First-principles data

Formula, Space group, Case, Theory, Remark, Result
3C-SiC, F-43m, "Ir on Si's site, net spin 0 μB at charge +1 and 1 μB at charge 0", HISS, -, mass-weighted displacement ΔQ between the charge states (+1/0) 0.72 amu^½ Å; largest displacement of an atom between the charge states (+1/0) 0.06 Å
wurtzite GaN, P63mc, "Cd on Ga's site next to a vacancy of Ga, net spin 2 μB at charge -2 and 1 μB at charge -3", DFT-HSE06, the pair isn't bound at some charges, mass-weighted displacement ΔQ between the charge states (-2/-3) 1.69 amu^½ Å; largest displacement of an atom between the charge states (-2/-3) 0.10 Å
hafnium zirconium oxide (HfZrO₄), "Pc, no. 7", "substitutional Ta on the Hf site, spin magnetic moments of 0 and 1 μB in charge states -3 and -4, respectively", DFT-r2SCAN, one charge would lose its carrier to a band, mass-weighted displacement ΔQ between the charge states (-3/-4) 7.04 amu^½ Å; largest displacement of an atom between the charge states (-3/-4) 0.38 Å
monoclinic ZrO2, P21/c, "interstitial N, net spin 0 μB at charge +3 and 1 μB at charge +2", DD-r²SCAN, -, mass-weighted displacement ΔQ between the charge states (+3/+2) 2.05 amu^½ Å; largest displacement of an atom between the charge states (+3/+2) 0.15 Å
zinc on the aluminum site near the interface of a-Al₂O₃ on a-InGaZn₄O₇, -, "1.9 Å from interface 2 in a-Al₂O₃, coordinated by 5 O", DFT-HSE06, one site in one model; a metastable level; involves a charge at which the stack's own anions bond to each other; not converged with the cell's size; this method missed its lab check; includes rebonding, mass-weighted displacement ΔQ between the charge states (+1/0) 19.9 amu^½ Å
zincblende AsGa, -, "H in an interstitial position neighboring the As vacancy, spin magnetic moments of 1 and 0 μB in charge states +1 and 0, respectively", DD-r²SCAN, one charge is never the lowest (negative U), mass-weighted displacement ΔQ between the charge states (+1/0) 10.41 amu^½ Å; largest displacement of an atom between the charge states (+1/0) 0.91 Å
alpha-quartz SiO2, P3221, "vacancy of Si next to interstitial H, net spin 1 μB at charge -2 and 0 μB at charge -3, in a metastable form at charge -2", DFT-HSE06, one charge is never the lowest (negative U); an unsure charge correction, mass-weighted displacement ΔQ between the charge states (-2/-3) 2.36 amu^½ Å; largest displacement of an atom between the charge states (-2/-3) 0.24 Å
wurtzite AlN, "P6₃mc, no. 186", "substitutional K on the Al site, spin magnetic moments of 1 and 0 μB in charge states -1 and -2, respectively", DFT-r2SCAN, -, mass-weighted displacement ΔQ between the charge states (-1/-2) 1.82 amu^½ Å; largest displacement of an atom between the charge states (-1/-2) 0.20 Å
bixbyite In₂O₃, "Ia3̄, no. 206", "substitutional Se on the O site, spin magnetic moments of 0 and 1 μB in charge states +6 and +5, respectively", DFT-HSE06, it has rearranged away from the named sites; one charge is never the lowest (negative U); an unsure charge correction, mass-weighted displacement ΔQ between the charge states (+6/+5) 7.58 amu^½ Å; largest displacement of an atom between the charge states (+6/+5) 1.30 Å
α-Al₂O₃, "R3̄c, no. 167", "O vacancy neighboring substitutional C on the Al site, spin magnetic moments of 1 and 2 μB in charge states 0 and -1, respectively", DFT-HSE06, it has rearranged away from the named sites; one charge is never the lowest (negative U); the same atoms are lower as another defect, mass-weighted displacement ΔQ between the charge states (0/-1) 3.63 amu^½ Å; largest displacement of an atom between the charge states (0/-1) 0.70 Å
a Ga vacancy near the interface of pseudomorphic Al0.25Ga0.75N on GaN(0001), -, "6.1 Å into the Al0.25Ga0.75N from interface 2, the N face, (000-1), of GaN against Al0.25Ga0.75N, at a site bonded to 4 N", DFT-HSE06, one site in one model; the defect moves or rebonds away from this site; includes a wider rearrangement of the stack; not converged with the cell's size; this method missed its lab check; includes rebonding, mass-weighted displacement ΔQ between the charge states (+3/0) 11.6 amu^½ Å
an O vacancy near the interface of amorphous HfO2 on monolayer WSe2, -, "6.3 Å into the amorphous HfO2 from interface 1, at a site bonded to 3 Hf", HSE06+D3(BJ), one site in one model; one charge is only metastable; the glass itself may hold the carrier; a nearby site is lower; a lower state of another sort isn't counted; includes a wider rearrangement of the stack; not converged with the cell's size; a lower structure may be missing; this method missed its lab check; includes rebonding, mass-weighted displacement ΔQ between the charge states (+2/0) 28.7 amu^½ Å
hexagonal La2O3, P-3m1, "N on O's site, net spin 1 μB at charge +6 and 0 μB at charge +5, in a metastable form at charge +5", DD-r²SCAN, it has rearranged away from the named sites; one charge is never the lowest (negative U); an unsure charge correction, mass-weighted displacement ΔQ between the charge states (+6/+5) 3.13 amu^½ Å; largest displacement of an atom between the charge states (+6/+5) 0.15 Å
cubic diamond (C), -, "substitutional Rh, spin magnetic moments of 0 and 1 μB in charge states +1 and 0, respectively", DFT-HSE06, -, mass-weighted displacement ΔQ between the charge states (+1/0) 1.44 amu^½ Å; largest displacement of an atom between the charge states (+1/0) 0.14 Å
interstitial H near the interface of amorphous Al2O3 on amorphous Si3N4, -, "4.6 Å into the amorphous Al2O3 from interface 1, bonded to 1 O at charge +1, bonded to 1 Al at charge -1", DFT-HSE06, one site in one model; its depth differs with its charge; this method missed its lab check; includes rebonding, mass-weighted displacement ΔQ between the charge states (+1/-1) 7.1 amu^½ Å
rocksalt MgO, -, "substitutional Pt on the Mg site, spin magnetic moments of 1 and 2 μB in charge states +1 and 0, respectively", DFT-r2SCAN, -, mass-weighted displacement ΔQ between the charge states (+1/0) 1.59 amu^½ Å; largest displacement of an atom between the charge states (+1/0) 0.16 Å